Q: What does MACE-MPA-0 (machine-learned potential) give for LuY$_2$LaO$_6$ (P3m1, #156)?
A: The elastic constant C11 is 208.6 GPa, the elastic constant C12 is 142.0 GPa, the elastic constant C13 is 94.78 GPa, the elastic constant C33 is 161.0 GPa and the elastic constant C44 is 73.15 GPa.

Task: estimate the MACE-MPA-0 (machine-learned potential) result for LaYGeMoO$_8$ (I-4, #82) (remark: doubtful: the cell is unstable against strain in DFT).
Answer: elastic constant C11 196.2 GPa, elastic constant C12 121.4 GPa, elastic constant C13 83.49 GPa, elastic constant C33 182.7 GPa and elastic constant C44 25.12 GPa

Q: What does DFT (PBEsol) give for W2CuCS2 (P3m1) (remark: doubtful: the cell is unstable against strain in DFT)?
A: The elastic constant C11 is 133.2 GPa, the elastic constant C12 is 245.7 GPa, the elastic constant C13 is 158.1 GPa, the elastic constant C33 is 281.3 GPa and the elastic constant C44 is 61.10 GPa.

Task: estimate the PET-OMAD-S (machine-learned potential) result for La3Ag2Al (P-3m1).
Answer: elastic constant C11 63.49 GPa, elastic constant C12 58.56 GPa, elastic constant C13 36.76 GPa, elastic constant C33 83.19 GPa and elastic constant C44 3.43 GPa

Task: estimate the PET-OMat-S (machine-learned potential) result for Sn$_2$AuCu$_3$ (P-3m1, #164) (remark: doubtful: the cell is unstable against strain in DFT).
Answer: elastic constant C11 93.36 GPa, elastic constant C12 99.03 GPa, elastic constant C13 76.83 GPa, elastic constant C33 127.2 GPa and elastic constant C44 -12.25 GPa

Q: What does MACE-MPA-0 (machine-learned potential) give for MnVSi$_2$ (F-43m, #216)?
A: The elastic constant C11 is 123.8 GPa, the elastic constant C12 is 214.7 GPa and the elastic constant C44 is 8.83 GPa.

Task: estimate the PET-OMat-S (machine-learned potential) result for Hg4Ag3 (I4/mmm).
Answer: elastic constant C11 70.96 GPa, elastic constant C12 41.13 GPa, elastic constant C13 44.99 GPa, elastic constant C33 57.00 GPa and elastic constant C44 -0.36 GPa

Task: estimate the DFT-LDA result for ZnCaO$_2$ (P-4m2, #115) (remark: doubtful: the cell is unstable against strain in DFT).
Answer: elastic constant C11 185.7 GPa, elastic constant C12 214.5 GPa, elastic constant C13 80.20 GPa, elastic constant C33 63.91 GPa and elastic constant C44 15.73 GPa